Computed values

Q: What does ωB97M-V/C-PCM//B3LYP-D4 give for the cleavage of the Si–O bond by aqueous OH⁻ in the SiF3-OSi(OSiH3)3 cluster model of SiO2 (3 additional explicit water molecules, 1 M etchant, associative mechanism) (remark: this method missed its lab check)?
A: The ΔG‡ at 25 °C (maximum rise in G from the reactants or any prior minimum) is 75.4 kJ mol⁻¹ and the log10 k (Eyring, per bond, k in s⁻¹, 25 °C, 1 M etchant) is -0.4.

Task: estimate the RPBE on r²SCAN geometries result for Sn-for-Ta substitution in amorphous TaC (mean across local environments, one per site) (remark: not checked against measurements; a learned potential made the glass).
Answer: substitutional defect formation energy (bulk Sn and bulk Ta reservoirs) 3.77 eV

Task: estimate the hybrid DFT (HSE06) result for substitutional Ti on the Ga site in beta-gallium(III) oxide [C2/m] (most stable geometry for each charge state) (remark: not checked against measurements).
Answer: algebraically smallest eigenvalue of P_ij, the elastic dipole tensor, in the +1 charge state with E_F at the valence-band edge (positive if the crystal expands) 0.6 eV, second-largest principal value of the elastic dipole tensor P_ij at q = +1 with the Fermi level at the valence band edge (positive sign for expansion) 1.3 eV and most positive principal value of the elastic dipole tensor for charge state +1, Fermi level pinned at the VBM (positive for an expansive defect) 1.8 eV

Task: estimate the RPBE//rev-vdW-DF2 result for the reaction IrCp(CO)2(g) + 5 (CH3)2NNH2(g) → Ir(s) + 5 CH3NCH2(g) + 5 HCN(g) + 2 CO(g) + 15/2 H2(g) (remark: this method missed its lab check, putting depositions too far uphill).
Answer: electronic energy change of the reaction, ΔE 7.77 eV, reaction free energy ΔG(T = 200 °C, p_i = 1 bar for each gas) -3.98 eV, reaction free energy ΔG(T = 300 °C, p_i = 1 bar for each gas) -5.94 eV and reaction free energy ΔG(T = 400 °C, p_i = 1 bar for each gas) -7.93 eV

Q: What does DFT (r2SCAN) give for ZrO2:Al (Pca2₁, 6.25% cation-site substitution, 1.56% of O sites vacant for charge balance) (Zr30Al2O63 SQS (one configuration), (001) film strained biaxially by 0%, collective polarization reversal with role reversal of polar and spacer layers) (remark: the same calculation in r2SCAN+rVV10 missed its lab check; real films switch at far lower fields)?
A: The homogeneous-switching coercive field from the path's steepest slope, forward is 4.7 MV/cm and the backward-switching intrinsic E_c, from the steepest gradient of the energy–polarization path is 2.5 MV/cm.

Task: estimate the scalar-relativistic PBE0 result for a pair of neutral Nb and Ru atoms in vacuum (most stable electronic state found within the spin-unrestricted approach) (remark: unlike r2SCAN's).
Answer: 2M_S at R = 0.45 Å 1

Task: estimate the DFT (r2SCAN) result for a Ga vacancy with added 2 H near the interface of amorphous SiO2 on amorphous InGaZnO4 (model 2) (2.4 Å from interface 1 on the amorphous InGaZnO4 side) (remark: one site in one model; a metastable level in HSE06; the defect moves or rebonds away from this site; includes a wider rearrangement of the stack; the same calculation in HSE06 missed its lab check).
Answer: thermodynamic transition level ε(+3/+2) relative to the valence band maximum of amorphous InGaZnO4 0.22 eV, thermodynamic transition level ε(+2/+1) relative to the valence band maximum of amorphous InGaZnO4 0.24 eV and thermodynamic transition level ε(+1/0) relative to the valence band maximum of amorphous InGaZnO4 0.99 eV

Q: What does HSE06 (relaxed in HSE06) give for one added water molecule (whole or as two hydroxyls) in amorphous In-Ga oxide (In:Ga = 1:5) (at a site beside a void where it rests at charge 0 as two hydroxyls, with O bonded to Ga at 1.85 Å, Ga at 2.17 Å, and O bonded to Ga at 1.87 Å, Ga at 1.94 Å, Fermi level at the conduction band minimum, against water vapour) (remark: a learned potential made the glass; not checked against measurements, and a related check on crystals missed; without dispersion; one site in one model)?
A: The charged-state formation energy (q = 0) is -0.38 eV.

Q: What does ωB97M-V/C-PCM//B3LYP-D4 give for the aqueous SiF3-OSi(OH)2F + HF + H3O⁺ reaction (Si–O cleavage, SiO2 cluster model) (reactants plus 3 explicit H2O, preformed etchant complex conc. 1 M, associative mechanism) (remark: this method missed its lab check; in ωB97M-V/SMD it lies below a neighboring minimum, so is no barrier from that side)?
A: The ΔG(TS3, H transfer) vs. separated reactants at 25 °C is 43.8 kJ mol⁻¹ and the G(TS4) − G(separated reactants) for Si-O cleavage at 25 °C is 47.3 kJ mol⁻¹.

Q: What does HSE06 on r²SCAN geometries give for an O atom (bonded to 1 In and 3 Zn; 2.79 Å from the defect) at an O vacancy holding two H (charge 0; as two H on metals; the missing O was bonded to 1 In, 1 Ga and 1 Zn; nearest metals Zn at 1.9 Å, Ga at 1.9 Å, In at 2.3 Å, Zn at 3.4 Å and Zn at 3.5 Å) in amorphous 5:1:6 indium-gallium-zinc oxide (remark: such values missed their lab check; a learned potential made the glass)?
A: The nuclear quadrupole coupling constant C_Q of ¹⁷O is 2.05 MHz.

Task: estimate the LDA on PBEsol geometries result for randomly located tantalum vacancy defects (V_Ta) in tantalum disilicide (TaSi2) [P6222] (37% of Ta sites, equivalent to 12.2 per 100 total lattice sites).
Answer: g(E_F), electronic density of states per atom at the Fermi level 0.35 states/(eV atom)

Q: What does binary-encounter-Bethe (BEB) theory on Hartree-Fock orbitals with an ωB97M-V threshold give for gaseous MoF (name: molybdenum monofluoride) (remark: not checked against measurements; Hartree-Fock's electronic state may differ from DFT's)?
A: The maximum total EI cross section is 6.17 Å² and the electron impact energy at maximum σ_ion is 80 eV.

Task: estimate the DFT (r2SCAN) result for an O vacancy with added N near the interface of amorphous HfO2 on amorphous InGaZn4O7 (1.0 Å into the amorphous HfO2 from interface 1) (remark: one site in one model; not checked against measurements).
Answer: detachment energy of nitrogen as a free atom, with the charge state staying at 0 5.28 eV

Task: estimate the B2GP-PLYP-D3(BJ)//ωB97X-D3(BJ) result for gaseous Ir(acac) (name: (acetylacetonato)iridium) (remark: not checked against measurements; spin-contaminated).
Answer: VEA 0.06 eV

Task: estimate the ωB97M-V/C-PCM//B3LYP-D4 result for the cleavage of the Si–O bond by aqueous HF2⁻ in the Si(OH)3-OSiH3 cluster model of SiO2 (plus 2 explicit H2O, etchant conc. 1 M, proceeding associatively on a path other than the lowest found) (remark: this method missed its lab check).
Answer: ΔG‡ at 25 °C (maximum rise in G from the reactants or any prior minimum) 42.7 kJ mol⁻¹

Q: What does LAK on r²SCAN geometries give for an O atom (bonded to 2 In and 1 Ga; 3.78 Å from the defect) at an O vacancy holding one H (charge +1; as H on metal; the missing O was bonded to 2 In and 1 Ga; nearest metals Ga at 1.9 Å, In at 2.1 Å, In at 2.5 Å, Ga at 3.5 Å and In at 3.5 Å) in amorphous InGaZnO4 generated with a cooling rate of 270 K/ps (remark: such values missed their lab check; a learned potential made the glass; the sign means little, as η is near 1)?
A: The nuclear quadrupole coupling constant C_Q of ¹⁷O is -4.18 MHz.